| formula | system | theory | remark | result |
|---|---|---|---|---|
| H interstitial near the Al$_2$SiO$_5$/GaN(0001) interface | 1.8 Å into the GaN from interface 1, the Ga face, (0001), of GaN against Al2SiO5, bonded to 1 N at charge +1, bonded to 1 Ga at charge -1, Fermi level at the VBM of GaN, against H2 molecules | HISS | one site in one model; not checked against measurements | formation energy for a defect charge of +1 -1.72 eV |
| H interstitial near the interface of fully strained In$_{0.5}$Ga$_{0.5}$P on GaAs(001) | 4.2 Å into the GaAs from interface 1, bonded to 1 As + 1 Ga at charge +1, bonded to 1 Ga at charge -1, Fermi level at the VBM of GaAs, against H2 molecules | HSE06 hybrid DFT | one site in one model; not checked against measurements | formation energy for a defect charge of +1 0.80 eV; formation energy for a defect charge of 0 2.02 eV |